First-principles data

Formula & Space group & Case & Functional & Remark & Calculated electronic band gap [eV] \\
\hline
orthorhombic YMoO$_{3}$ (100) & Pnma & film thickness 11.8 Å & HISS & not the ground state & 1.76 \\
trigonal Rb$_{2}$AgCoCl$_{6}$ (10$\bar{1}$0) & P$\bar{3}$m1 & film thickness 17.8 Å & r2SCAN & - & 1.11 \\